First-principles data

Within r²SCAN, hexagonal TaNbVN3 (P-6m2, hexagonal) (P-6m2 ordering, 0% unlike pairs) is found to have a near-Fermi-level density of states (DOS, window half-width ≈ 0.4 eV) of 0.135 states/eV per atom and an energy relative to the ordered P3m1 structure of 1.935 meV/atom.
V2PBr (Amm2) (at 2.5 GPa) was studied in r²SCAN, where its near-Fermi-level density of states (DOS, window half-width ≈ 0.4 eV) equals 0.542 states/eV per atom, its spin polarization around the Fermi energy equals 19.74 % and its largest on-site spin moment equals 1.471 μ_B.
Cu6Al5 (C2/c) (+3% biaxial strain in the (001) plane) was studied in r²SCAN, where its near-Fermi-level density of states (DOS, window half-width ≈ 0.4 eV) equals 0.318 states/eV per atom.
orthorhombic V2NbMoO8 (Cmmm, orthorhombic) was studied in LDA, where its near-Fermi-level density of states (DOS, window half-width ≈ 0.4 eV) equals 0.632 states/eV per atom, its spin polarization around the Fermi energy equals 28.97 % and its largest on-site spin moment equals 1.057 μ_B.